crystal; system; functional; remark; result
a-InGaZnO (In:Ga:Zn = 1:4:1); "O atom (of a hydroxyl; neighbours Ga at 1.92 Å (which has 5 O), Ga at 2.02 Å (4 O); H at 0.969 Å; 0.97 Å from the defect) at interstitial H (charge -1; as a hydroxyl; nearest metals Ga at 2.4 Å, Ga at 2.5 Å, Ga at 2.9 Å, In at 3.1 Å and Ga at 3.3 Å)"; HSE06 on r2SCAN geometries; "such values missed their lab check; a learned potential made the glass; metals trap two of the electrons, and in HSE06 such forms are almost never as stable as charge +1"; "quadrupole coupling C_Q of ¹⁷O -6.85 MHz; field-gradient asymmetry η 0.84"
a-InGaZnO4 (low density, 4.75 g/cc); "O atom (bonded to 2 Ga and 1 Zn; 3.10 Å from the defect) at interstitial H (charge -1; as a hydroxyl; nearest metals Ga at 2.4 Å, Zn at 2.6 Å, In at 2.6 Å, Ga at 3.0 Å and Ga at 3.1 Å)"; HSE06 on r2SCAN geometries; "such values missed their lab check; a learned potential made the glass; metals trap two of the electrons, and in HSE06 such forms are almost never as stable as charge +1; includes a lasting rearrangement of the glass; the sign means little, as η is near 1"; quadrupole coupling C_Q of ¹⁷O -5.30 MHz